formula, space group, case, theory, remark, result
Ba₃Fe₂O₅Te, P4/mmm, "neutral barium self-interstitial, periodic cell with 33 atoms", DFT-HSE06, not the ground state, total spin magnetic moment of the cell 28 Bohr magnetons; largest atomic spin magnetic moment 4.029 Bohr magnetons
Te₂As₂Se, -, "scandium on the tellurium site in a sheet, 1-in-24 replacement", DFT-r2SCAN, -, total spin magnetic moment of the cell 1 Bohr magnetons; largest atomic spin magnetic moment 0.224 Bohr magnetons
InAl₃P₄, R3m, "neutral antisite indium on the phosphorus sublattice (site 1 of 4), periodic cell with 32 atoms", DFT-r2SCAN, doubtful, total spin magnetic moment of the cell 0.222 Bohr magnetons; largest atomic spin magnetic moment 0.026 Bohr magnetons
monoclinic LaTaO₄, P2₁/c, "europium on the lanthanum site, 1-in-4 replacement", DFT-PBEsol, -, total spin magnetic moment of the cell 6 Bohr magnetons; largest atomic spin magnetic moment 5.949 Bohr magnetons
MgSc₂MoO₆, R3, "neutral antisite magnesium on the scandium sublattice (site 1 of 2), periodic cell with 40 atoms", DFT-PBEsol, -, total spin magnetic moment of the cell 7 Bohr magnetons; largest atomic spin magnetic moment 1.144 Bohr magnetons
NaBiTi2O6, P4mm, "Sn substituting for Bi, 1 in 4", DFT-r2SCAN, -, total spin magnetic moment of the cell 1 Bohr magnetons; largest atomic spin magnetic moment 0.200 Bohr magnetons
wakefieldite (YVO₄), -, "palladium on the yttrium site, 1-in-8 replacement", r²SCAN+rVV10, -, total spin magnetic moment of the cell 1 Bohr magnetons; largest atomic spin magnetic moment 0.590 Bohr magnetons
HfZr₂S₄Se₂, P3̄m1, "bromine on the selenium site, 1-in-8 replacement", DFT-PBEsol, doubtful, total spin magnetic moment of the cell 0.005 Bohr magnetons; largest atomic spin magnetic moment 0.001 Bohr magnetons
Zr₅FeSb₃, P6₃/mcm, "bismuth on the antimony site, 1-in-12 replacement", DFT-PBEsol, doubtful: the cell may not be fully relaxed, total spin magnetic moment of the cell 3.84 Bohr magnetons; largest atomic spin magnetic moment 1.152 Bohr magnetons
Na₂LaYSe₄, P2/m, "antimony on the selenium site (next to 1 La, 3 Na and 2 Y), 1-in-16 replacement", DD-r²SCANH, -, total spin magnetic moment of the cell 1 Bohr magnetons; largest atomic spin magnetic moment 0.486 Bohr magnetons
RbCdIrCl₆, P312, "neutral chlorine vacancy, periodic cell with 27 atoms", r²SCAN+D3(BJ), -, total spin magnetic moment of the cell 1 Bohr magnetons; largest atomic spin magnetic moment 0.625 Bohr magnetons
B5N3P2, Imm2, "neutral B vacancy (next to 3 N), 70-atom cell", DFT (LDA), -, total spin magnetic moment of the cell 1 Bohr magnetons; largest atomic spin magnetic moment 0.502 Bohr magnetons
beta-Y₂Si₂O₇, C2/m, "sodium on the yttrium site, 1-in-6 replacement", r²SCAN-L, -, total spin magnetic moment of the cell 2 Bohr magnetons; largest atomic spin magnetic moment 0.280 Bohr magnetons
Cu3Au-type MnNi₃, -, "gallium on the nickel site, 1-in-24 replacement", DFT-HSE06, doubtful, total spin magnetic moment of the cell 46.75 Bohr magnetons
beta-ZnMoO₄, -, "bromine on the oxygen site (2-fold site), 1-in-16 replacement", PBEsol+U, -, total spin magnetic moment of the cell 0.999 Bohr magnetons; largest atomic spin magnetic moment 0.940 Bohr magnetons
MgAl2O4, Cmcm, "Co substituting for Mg, 1 in 6", DFT (LDA), -, total spin magnetic moment of the cell 3 Bohr magnetons; largest atomic spin magnetic moment 2.605 Bohr magnetons